[HISS] interstitial H in the near-interface region of the Al2O3/In0.5Ga0.5As(110) system, 0.3 Å into the amorphous Al2O3 from interface 2, the lower (110) face of In0.5Ga0.5As against Al2O3, bonded to 1 As at charge +1, bonded to 1 As at charge -1 (remark: one site in one model; shallow levels aren't counted): lowest-energy charge state over the entire In0.5Ga0.5As bandgap = 1 e
[DFT-r2SCAN] Sn at the Mo(110)/Ti(0001) coincidence interface, solute on the most open Mo site, 1.05 nm² per solute atom, 15:14 surface-cell match, 0.4° rotation, Ti strain 1.4% and -0.6% (remark: not checked against measurements; an idealized interface, with no sites tried inside the Ti; the partner has distorted; a lower, rearranged form isn't counted): solute segregation energy, referenced to a substitutional site in bulk Mo (negative values favour segregation) = -0.61 eV
[DFT-r2SCAN] F at the (20-21)[1-210] symmetric tilt grain boundary in hcp Ru, one solute atom per 0.72 nm² (remark: only its sign was checked against measurements; the host has moments that may be an artifact): Rice-Wang strengthening energy per solute atom (positive = strengthening, negative = embrittling), solute in its most stable site on either fracture surface = -3.69 eV, ΔW_sep (solute at its lowest-energy fracture-surface site) = -0.82 J/m^2
[DFT-r2SCAN] copper (Cu) (Fm-3m), (100) cleavage through a layer of substitutional Y on Cu sites, 3.92 Y atoms/nm² (1 per 4 primitive in-plane cells), charge-neutral supercell, cleavage plane between atomic layers 1.79 Å apart, Y in the crystal prior to cleavage: Y Bader charge = 1.47 e, shortest Y-Cu interatomic distance = 2.527 Å
[LAK on r2SCAN geometries] amorphous indium-zinc oxide (1:3 In:Zn), In atom (bonded to 5 O; to 6 O without the defect; 2.38 Å from the defect) at an O vacancy (charge +2; the missing O was bonded to 1 In and 4 Zn; nearest metals Zn at 2.0 Å, Zn at 2.1 Å, Zn at 2.3 Å, In at 2.4 Å and Zn at 3.0 Å) (remark: such values missed their lab check, which had only other elements; a learned potential made the glass; includes a lasting rearrangement of the glass; the sign means little, as η is near 1): ¹¹⁵In nuclear quadrupole coupling constant (C_Q) = 111 MHz
[r2SCAN+rVV10] ZrF4 (β polymorph), (-111) surface, ligand transfer F* + AlCl(CH3)2 → CH3* + AlFCl(CH3), which hands CH3 to a top Zr atom (originally bonded to 6 F), 1.80 nm² slab cell (remark: this method missed its lab check on barriers; a higher saddle may lie on the way; a lower path may exist; a more strongly bound state lies off this path; the barrier may be largely the molecule's release from another site): overall activation barrier including product desorption (maximum energy increase from any state to a subsequent one) = 1.81 eV
[r2SCAN+rVV10] amorphous SiBCN with 8% H (modelled as Si28B24N54C8H10), one Xe atom (remark: not checked against measurements; the glass is a bond-switching model; in some cells counted from a lower form of the glass): solution energy E_sol at the lowest-energy site (gas-phase reference, negative = bound, median over 5 simulation cells) = -0.23 eV, E_sol + ΔZPE (lowest-energy site, free-gas reference, negative if bound, median of 5 cells) = -0.22 eV
[DFT-HSE06] O monovacancy near the interface of ZnO(11-20) capped with amorphous Al2O3, 2.3 Å deep in ZnO, measured from interface 1, 4-fold coordinated by Zn (remark: one site in one model): total spin moment in charge state +2 = 0.00 Bohr magnetons, shortest Zn···Zn separation across the vacancy, charge state +2 = 3.72 Å
[r2SCAN+rVV10//rev-vdW-DF2] BH2 adsorbed on the (111) surface of Ir precovered with 2.5 Me-amd per nm², 1.61 nm² cell, Me-amd: N,N'-dimethylacetamidinate (remark: the same calculation in rev-vdW-DF2 missed its lab check on clean surfaces): ΔE_form (ref. BH3(g) and H2(g)) = -2.42 eV
[r2SCAN+rVV10//rev-vdW-DF2] dissociation of adsorbed cyclo[CH(SiCl2)CHCHCHCH] into adsorbed cyclo[CH(SiCl)CHCHCHCH] and adsorbed Cl on the Si-terminated (210) surface of HfSi (cell axes ordered b < c < a) (remark: not checked against measurements): reaction energy E_rxn, non-interacting separate adsorbates = -0.48 eV
[rev-vdW-DF2] CHOH(a) → CH(a) + OH(a) on the rhodium (100) surface (remark: not checked against measurements): reaction energy E_rxn, non-interacting separate adsorbates = -0.92 eV
[harmonic transition-state theory on rev-vdW-DF2] the reaction WOF4* → WOF3* + F* on Si-terminated tetragonal WSi2(112) precovered with 6.4 Cl per nm², 1.24 nm² cell (remark: this method missed its lab check on clean surfaces' barriers; the surface itself rearranges; the layer has a lower arrangement that the search missed; may include a further rebuilding of the surface; may be too fast, as any rise to the separated fragments isn't counted): log10 of the rate constant of the forward reaction in s⁻¹ at 200 °C = 4.3, log10 of the rate constant of the forward reaction in s⁻¹ at 300 °C = 5.6, log10 of the rate constant of the forward reaction in s⁻¹ at 400 °C = 6.6